Computed values

crystal  space group  system  measured  functional  result
InMo4O6  P4/mbm  -  -  HSE  density 7.42 g/cm³
manganese metagermanate ilmenite  -  -  MnGeO3 (orthopyroxene, Pbca): density = 4.777 g/cm³ (calculated from lattice constants, X-ray diffraction)  r²SCAN+rVV10  density 5.65 g/cm³; energy above competing phases -11 meV/atom; cohesive energy 5.17 eV/atom
YTiNi  P4/nmm  -  -  revTPSS  density 5.68 g/cm³; states at Fermi level 1.00 per eV per atom
VMnFe4Si2  P4/mmm  -  -  r²SCAN  density 7.16 g/cm³; energy above competing phases 44 meV/atom; cohesive energy 4.76 eV/atom; states at Fermi level 0.39 per eV per atom
SmPt3Se4  Pm-3n  -  -  r²SCAN  density 10.16 g/cm³; energy above competing phases 110 meV/atom; states at Fermi level 0.37 per eV per atom
GdScO3  Pnma  -  density = 6.638 g/cm³ (perovskite, from unit-cell volume)  r²SCAN  density 6.65 g/cm³; energy above competing phases -6 meV/atom; cohesive energy 7.10 eV/atom
TaCuGe2  P4/nmm  -  -  r²SCAN  density 10.74 g/cm³; energy above competing phases 24 meV/atom; cohesive energy 5.04 eV/atom; states at Fermi level 0.23 per eV per atom
BaPtP  P213  -  -  r²SCAN  density 8.52 g/cm³; energy above competing phases -141 meV/atom; cohesive energy 4.95 eV/atom; states at Fermi level 0.31 per eV per atom
MgIn2GeN4  I-42m  -  -  r²SCAN  density 5.84 g/cm³; energy above competing phases 40 meV/atom; cohesive energy 4.07 eV/atom
Na6Si2Se7  C2/c  -  Na6Si2Se7 (monoclinic): density = 3.24 g/cm³  r²SCAN  density 3.23 g/cm³; energy above competing phases -6 meV/atom; cohesive energy 3.34 eV/atom
Zr3Ni4Ge4  Immm  -  -  r²SCAN  density 8.06 g/cm³; energy above competing phases -11 meV/atom; cohesive energy 5.41 eV/atom; states at Fermi level 0.28 per eV per atom
HoRhSn  P-62m  -  -  r²SCAN  density 10.40 g/cm³; energy above competing phases -76 meV/atom; states at Fermi level 0.54 per eV per atom
indium orthotantalate  Cmmm  -  -  r²SCAN  density 8.06 g/cm³; energy above competing phases 52 meV/atom; cohesive energy 6.20 eV/atom
Ag2GeSe2S  Cmc21  -  -  r²SCAN+rVV10  density 5.54 g/cm³; energy above competing phases 31 meV/atom; cohesive energy 3.37 eV/atom
Zn3WO6  R3  -  -  r²SCAN  density 7.36 g/cm³; energy above competing phases 58 meV/atom; cohesive energy 4.82 eV/atom
W15Rh48Cu  Fmm2  -  -  r²SCAN  density 14.38 g/cm³; energy above competing phases 3 meV/atom; cohesive energy 6.27 eV/atom; states at Fermi level 0.77 per eV per atom
Sr2ScGaO5  Ima2  -  -  r²SCAN  density 4.82 g/cm³; energy above competing phases -29 meV/atom; cohesive energy 5.82 eV/atom
Nb5In2  C2/m  -  -  r²SCAN  density 8.66 g/cm³; energy above competing phases 56 meV/atom; cohesive energy 5.31 eV/atom; states at Fermi level 0.88 per eV per atom
PbSc16Ge15O56  R-3m  -  -  r²SCAN  density 5.37 g/cm³; energy above competing phases 21 meV/atom; cohesive energy 5.95 eV/atom
aluminium monosulfide  R-3m  -  -  r²SCAN+rVV10  density 2.24 g/cm³; energy above competing phases 48 meV/atom; cohesive energy 4.41 eV/atom
Pr15InI16O80  C2  -  -  r²SCAN  density 5.57 g/cm³; energy above competing phases 68 meV/atom
CaZn2P2  P-3m1  -  -  r²SCAN  density 4.08 g/cm³; energy above competing phases -105 meV/atom; cohesive energy 3.21 eV/atom
InAsTe3  P21/m  -  -  r²SCAN+rVV10  density 6.32 g/cm³; energy above competing phases 25 meV/atom; cohesive energy 2.84 eV/atom; states at Fermi level 0.02 per eV per atom
Sr15PdGe16O48  I4/mmm  nonmagnetic calculation  -  r²SCANh  density 6.40 g/cm³
HfNi2Rh  P4/mmm  -  -  r²SCAN  density 12.26 g/cm³; energy above competing phases -8 meV/atom; cohesive energy 5.89 eV/atom; states at Fermi level 0.57 per eV per atom
Sr12Co10O27  P1  -  -  r²SCAN  density 5.36 g/cm³; energy above competing phases -1 meV/atom; cohesive energy 5.18 eV/atom
MgZn2P2  P-3m1  -  -  r²SCAN+rVV10  density 4.22 g/cm³; energy above competing phases -35 meV/atom; cohesive energy 2.94 eV/atom
Sr3Au4Ge4  Immm  -  -  r²SCAN  density 8.60 g/cm³; energy above competing phases -4 meV/atom; cohesive energy 3.79 eV/atom; states at Fermi level 0.44 per eV per atom
TmOCl  R-3m  -  -  vdW-DF3-opt2  density 6.65 g/cm³; energy above competing phases -111 meV/atom
Dy3U2Ru4  I4/mmm  -  -  r²SCAN  density 12.94 g/cm³; energy above competing phases 87 meV/atom; states at Fermi level 0.79 per eV per atom
La4NiO8  Cmmm  -  -  r²SCAN+U  density 6.87 g/cm³; energy above competing phases 81 meV/atom
Gd3Au2In3  P-62m  -  -  r²SCAN+rVV10  density 10.25 g/cm³; energy above competing phases 33 meV/atom; cohesive energy 4.28 eV/atom; states at Fermi level 0.50 per eV per atom